DFT results

HSE12 predicts that a (101̄0) thin film of Na₃Ba₃AsSb₂ (film thickness ~7 Å, plane indexed on the ordered lattice, Ca replacing the outermost Ba atoms) has a theoretical band gap of 0.7 eV.